{"formula": "SrAuCuGe2", "sg": "I-4m2", "case": "+1.5% biaxial strain in the (001) plane", "xc": "HSE12", "calculated band-gap energy [eV]": 0.00}
{"formula": "RbCdP", "sg": "P4/nmm, no. 129", "case": "fixed KCdP cell", "xc": "r2SCANh", "calculated lowest direct bandgap [eV]": 1.497}
{"formula": "Cd2ZrO4", "sg": "Imma, no. 74", "xc": "HISS", "calculated lowest direct bandgap [eV]": 4.264}
{"formula": "Ag5Al", "sg": "P4/mmm, no. 123", "xc": "DFT-HSE06", "remark": "without LO-TO splitting", "highest optical phonon frequency at Γ [cm^-1]": 230}
{"formula": "AlSb", "sg": "F-43m", "case": "-1% biaxial strain in the (111) plane", "xc": "PBEsol+SOC", "ΔE vs. the undeformed cell [meV/atom]": 2.199, "average in-plane normal stress (+ tensile, − compressive) [GPa]": -1.184}
{"formula": "Ca3CdO4", "sg": "Pmmm, no. 47", "case": "biaxially strained by -1.5% in the (001) plane", "xc": "r2SCAN+D3(BJ)-ATM", "ΔE vs. the undeformed cell [meV/atom]": 4.897, "average in-plane normal stress (+ tensile, − compressive) [GPa]": -3.960}
{"formula": "TiAl4", "sg": "R-3m, no. 166", "xc": "DFT-r2SCAN", "unit cell dimension a [angstrom]": 2.911, "lattice parameter c [angstrom]": 33.42, "mass per unit volume [g/cm³]": 3.165, "nearest-neighbor distance averaged over all atoms [angstrom]": 2.777}
{"formula": "CaPb2SnTe4", "sg": "P2/m", "case": "+2.4% uniaxial strain along [001]", "xc": "DFT-HSE06", "remark": "without LO-TO splitting", "highest optical phonon frequency at Γ [cm^-1]": 167}
{"formula": "Si2N2O (disilicon dinitride oxide)", "sg": "Cmc21, no. 36", "case": "biaxially strained by -1.5% in the (010) plane", "xc": "DFT-r2SCAN", "remark": "without LO-TO splitting", "highest optical phonon frequency at Γ [cm^-1]": 1103}
{"formula": "InAl3Ga3P4Sb3", "sg": "Cm, no. 8", "case": "biaxially strained by -1.5% in the (001) plane", "xc": "DFT-r2SCAN", "average volume per atom [Å³ per atom]": 24.0}
{"formula": "In2SnF4", "sg": "I4/mmm", "xc": "r2SCAN+rVV10", "directional harmonic mean hole mass ⟨1/mh*⟩⁻¹ [mₑ]": 1.032, "Hill shear modulus [GPa]": 17.29, "Young's modulus (Voigt–Reuss–Hill average) [GPa]": 44.46, "elastic constant C11 [GPa]": 55.54, "elastic constant C12 [GPa]": 37.36}
{"formula": "Sn2SeTe", "sg": "R-3m, no. 166", "xc": "DFT-r2SCAN", "average volume per atom [Å³ per atom]": 29.7}
{"formula": "AlBP2", "sg": "P3m1, no. 156", "case": "uniaxial [11-20] strain of +2%", "xc": "DFT-r2SCAN", "average volume per atom [Å³ per atom]": 16.2}
{"formula": "Cd4SSeTe2", "sg": "R3m, no. 160", "xc": "r2SCAN+SOC", "remark": "doubtful: it includes the strain energy of another functional's geometry", "formation energy per atom [eV per atom]": -0.64}
{"formula": "wurtzite AlP", "sg": "P63mc", "case": "at 2 GPa", "xc": "PBEsol+D3", "average volume per atom [Å³ per atom]": 20.0}
{"formula": "Zn4SSeTe2", "sg": "Amm2, no. 38", "xc": "DFT-HSE06", "me* [mₑ]": 0.16}
{"formula": "V2Ir3Sn", "sg": "P4/mmm, no. 123", "xc": "DFT-PBEsol", "formation energy per atom [eV per atom]": -0.29}
{"formula": "K2BaSrI6", "sg": "R3", "xc": "DFT-PBEsol", "calculated lowest direct bandgap [eV]": 4.060}
{"formula": "Mo2IrNiCu2Al2", "sg": "P-4m2, no. 115", "xc": "PET-OMat-S (machine-learned potential)", "remark": "doubtful: it relaxed to a cell whose proportions differ from the given one's by over 8%", "elastic constant C44 [GPa]": 74.04, "Poisson's ratio (Hill)": 0.372, "polycrystalline longitudinal sound velocity [km s⁻¹]": 5.186, "aggregate shear-wave velocity VS [km s⁻¹]": 2.342, "elastic Debye temperature θD [K]": 328.8}
{"formula": "AgGeSeS2", "sg": "C2/m, no. 12", "case": "biaxially strained by -1.5% in the (001) plane", "xc": "rVV10", "electronic density of states near the Fermi level (within about 0.2 eV) [states/eV per atom]": 0.563, "ΔE vs. the undeformed cell [meV/atom]": 1.673, "average in-plane normal stress (+ tensile, − compressive) [GPa]": -0.736}
{"formula": "In3Ga2P5", "sg": "I-4m2, no. 119", "xc": "optB88-vdW", "calculated band-gap energy [eV]": 0.71}
{"formula": "PdCd2", "sg": "I4/mcm, no. 140", "xc": "DFT-PBEsol", "direction-averaged ρλ [10⁻¹⁶ Ω m²]": 15.31, "ρ0λ within the basal plane [10⁻¹⁶ Ω m²]": 12.35, "ρλ along the c-axis [10⁻¹⁶ Ω m²]": 29.49, "Poisson's ratio (Hill)": 0.373}
{"formula": "Pd8Te", "sg": "I4/mmm, no. 139", "case": "uniaxial [001] strain of +2%", "xc": "DFT-PBEsol", "electronic density of states near the Fermi level (within about 0.2 eV) [states/eV per atom]": 1.028, "ΔE vs. the undeformed cell [meV/atom]": 1.348, "uniaxial tensile stress (negative in compression) [GPa]": 1.573}
{"formula": "Lu2TeSeH2", "sg": "P-6m2, no. 187", "case": "superlattice period 1 + 1", "xc": "HISS", "calculated band-gap energy [eV]": 2.55}
{"formula": "Y3AgO6", "sg": "P2/m", "case": "on the lattice of La3AgO6", "xc": "DD-PBE0+SOC", "calculated band-gap energy [eV]": 2.28}
{"formula": "CoNiCu", "sg": "P4mm, no. 99", "xc": "DFT (LDA)", "electronic density of states near the Fermi level (within about 0.2 eV) [states/eV per atom]": 1.151, "degree of spin polarisation around EF [%]": -63.16, "maximum site-projected spin moment [μB]": 1.617}
{"formula": "AlPO4 (aluminum phosphate)", "sg": "P21, no. 4", "xc": "HISS", "calculated lowest direct bandgap [eV]": 8.333}
{"formula": "Sr4CdHgAs4", "sg": "Cm, no. 8", "xc": "DFT-r2SCAN", "calculated band-gap energy [eV]": 0.60}
{"formula": "LiNbPtZn", "sg": "F-43m", "xc": "DFT-PBEsol", "elastic constant C44 [GPa]": 124.8, "Poisson's ratio (Hill)": 0.301, "polycrystalline longitudinal sound velocity [km s⁻¹]": 5.051, "aggregate shear-wave velocity VS [km s⁻¹]": 2.696, "elastic Debye temperature θD [K]": 369.8}
{"formula": "Sr2Pd3", "sg": "Immm, no. 71", "xc": "DFT-PBEsol", "bulk modulus [GPa]": 71}
{"formula": "SnPtS2Se2", "sg": "C2/m, no. 12", "xc": "HSE06+D3(BJ)", "calculated band-gap energy [eV]": 0.91}
{"formula": "CuLa2N2", "sg": "I4/mmm, no. 139", "xc": "DFT-PBEsol", "lowest optical phonon frequency at Γ (imaginary shown as negative) [cm^-1]": 117.4, "phonon resistivity ρph perpendicular to c at room temperature [μΩ cm]": 18.31, "ρph(300 K) along c [μΩ cm]": 22.27, "electron-phonon coupling constant λ": 0.286, "conduction-electron mean free path at room temperature [nm]": 10.02}